DFT results

Task: estimate the TASK result for tetragonal AgCd2AlTe4 (space group #121).
Answer: theoretical direct band gap 2.146 eV

Task: estimate the DFT (r2SCAN) result for CuCdAlSe3 (space group Cm).
Answer: lowest optical-branch frequency at the BZ center (negative for an imaginary mode) 47.29 cm⁻¹, Tr(κ_L)/3 at 300 K 4.533 W/m·K and Tr(κ_L)/3 at 300 K with zero isotopic mass variance 4.572 W/m·K

Q: What does hybrid DFT (HSE06) give for tetragonal VIr?
A: The lowest optical-branch frequency at the BZ center (negative for an imaginary mode) is 179.0 cm⁻¹.

Q: What does hybrid DFT (HSE06) give for trigonal SnSi3 (space group #164)?
A: The theoretical band gap E_g is 0.44 eV.

Task: estimate the hybrid DFT (HSE06) result for NiSnO3 (space group R-3) (-1.5% uniaxial strain along [11-20]).
Answer: largest single-site spin moment (m_max) 1.754 μB, strain-induced change in total energy 1.821 meV atom⁻¹ and uniaxial stress (tension positive) -3.466 GPa

Task: estimate the HSE06+D3(BJ) result for triclinic Na2PtIBr5 (space group #1).
Answer: electron band mass 1.19 m_0

Q: What does PBEsol+DMFT give for tetragonal TiTaSb (space group #139)?
A: The highest long-lived on-site d-electron moment in the paramagnetic (PM) phase is 0.228 μB, the maximum equal-time d-shell moment is 1.690 μB and the quasiparticle mass renormalization is 1.224.

Q: What does DFT-PBEsol give for B19 TiAu?
A: The magnetization M is 0.26 μB per atom.